With r2SCAN+rVV10, we obtain for Sc2V3Sb4 [P2_1/m] a density ρ of 6.28 g/cm^3, a formation energy with respect to competing phases of 56 meV/atom, an energy of cohesion of 4.43 eV/atom and a D(EF) of 0.16 per eV per atom.
With DFT-HSE06, we obtain for TlLaTe2 [R-3m] a computed smallest valence-to-conduction band separation at the same k-point of 2.18 eV and a computed band gap with SOC of 1.23 eV.
With DFT-r2SCAN, we obtain for LiFe3Ni3SiP3 [P-6m2] a compression modulus of 140 GPa.
With DFT-r2SCAN, we obtain for a (11-21)-oriented surface of HoPtAu [P-62m] (alternative termination) a surface energy γ of 1.23 J/m2.
With r2SCAN+rVV10, we obtain for ZrO(C2O4) [R-3m] a density ρ of 2.47 g/cm^3, a formation energy with respect to competing phases of 161 meV/atom and an energy of cohesion of 6.50 eV/atom.
Calculations on BaAg3P [P3m1] with DFT-r2SCAN yield a formation energy of -0.37 eV/atom.
With r2SCAN+U, we obtain for CuFeO(AsO4) [Pnma] a computed smallest valence-to-conduction band separation at the same k-point of 2.32 eV and a computed band gap with SOC of 2.15 eV.
With r2SCAN+rVV10, we obtain for AgBi2Te4 [P3m1] a formation energy of -0.19 eV/atom.
With DFT-r2SCAN, we obtain for a (023)-oriented surface of NbCr2C2 [Cmcm] a WF of 4.44 eV.
Calculations on Ra2Ba4Au3Sb3 [P-3m1] with r2SCAN+rVV10 yield a modulus of rigidity of 19 GPa and a Young's modulus E of 48 GPa.
Calculations on Cu2WO6 [P4_2/mnm] (spin-paired calculation) with DFT-r2SCAN yield a V/N of 10.3 Å^3/atom.
Calculations on Cd2OTe [I-42d] with DFT-HSE06 yield a computed smallest valence-to-conduction band separation at the same k-point of 0.61 eV and a computed band gap with SOC of 0.39 eV.